1. tetragonal Zr$_{3}$TiO$_{8}$ (zirconium titanium oxide) (I$\bar{4}$2m): DD-r2SCANH with spin-orbit coupling excess of the least direct gap over the band gap by DD-r2SCANH 0.12 eV